Computed values

Crystal; Space group; Case; Theory; Remark; Result; lab value
Cs2Mg2Zn6As3P3; C2; C2 order with 73% unlike pairs; HSE06 hybrid DFT; -; cell volume per atom 23.5 A^3/atom; -
Pr2ZrO2; I4/mmm; -; PBEsol+U+SOC; doubtful: the cells may be in different spin or electronic states, so their differences needn't come from the stated change; magnetic moment 0.87 μ_B/atom; -
trigonal Ta3Mn8Hg; P3m1; -; DFT (PBEsol); -; "electronic density of states near the Fermi level (within about 0.4 eV) 1.181 states/eV per atom; DOS spin polarization near EF 1.95 %; maximum site-projected spin moment 0.719 μ_B"; -
SiO2; P21/c; -1.5% biaxial strain in the (100) plane; DFT (PBEsol); -; "lattice constant a 14.00 Å; D_calc 2.088 g/cm^3; mean distance to the closest neighbouring atom 1.614 Å; smallest first-neighbour distance of silicon 1.603 Å; d_max from Si to its first coordination shell 1.628 Å; (100) out-of-plane strain 0.188 %"; unstrained SiO2 (amorphous, fused quartz): density 2200 kg/m³, or 2.2 g/cm³ (298 K)
orthorhombic LaFe; Cmcm; -; MACE-MPA-0 (machine-learned potential); -; bulk elastic modulus 33 GPa; -
rhombohedral ordered Zn0.5Hg0.5S0.25Te0.75; R3m; -; r2SCAN meta-GGA; -; cell volume per atom 29.5 A^3/atom; -
rhombohedral Pb2MgSn2S5; R-3m; -; HSE06 hybrid DFT; -; computed VBM–CBM gap 0.33 eV; -
trigonal SnGe4Si; P3m1; -; PET-OMAD-S (machine-learned potential); -; "single-crystal elastic constant C44 27.77 GPa; Poisson's ratio (Voigt–Reuss–Hill average) 0.276; calculated Vickers hardness (empirical relation) 4.864 GPa; longitudinal sound speed in the polycrystalline material 4.555 km s⁻¹; vt (polycrystal) 2.532 km s⁻¹; Debye temperature derived from elastic moduli 290.7 K"; -